Calculated properties

| Compound | Symmetry | Case | Functional | Remark | Surface formation energy [J/m²] |
|---|---|---|---|---|---|
| tetragonal Ba2GeO4 | I4/mmm | (001) facet, 6.5 Å thick layer | MACE-MPA-0 (machine-learned potential) | - | 0.4 |
| tetragonal NpAsS | P4/nmm | (100) facet, 5.7 Å thick layer | optB86b-vdW+SOC | doubtful: it includes the strain energy of another functional's geometry | 1.4 |
| rhombohedral Hg3Cd2S2Te3 | R3m | (11-20) facet, 4.4 Å thick layer | SevenNet-0 (machine-learned potential) | - | 0.1 |
| monoclinic Ru2BaO8 | C2/m | (110) facet, 14.1 Å thick layer | hybrid DFT (HSE06) | doubtful: it includes the strain energy of another functional's geometry | 0.0 |